Compound & Space group & Case & Theory & Work function Φ [eV] & experimental value \\
\hline
β-Sn (100) & - & 17.3 Å thin film & PBE+SOC & 3.90 & work function 4.4 eV ((100) face) \\
NiAs-type CrSb (11$\bar{2}$0) & - & 8.0 Å thin film & r2SCAN meta-GGA & 4.80 & - \\
Na$_{3}$Sn & - & slab cut parallel to the (100) plane, around 10 angstroms thick, outermost sodium swapped out for zirconium & GGA-PBEsol & 3.14 & - \\
RuNiSi$_{2}$ (001) & P2$_{1}$ & 9.1 Å thin film & DFT-LDA & 4.68 & - \\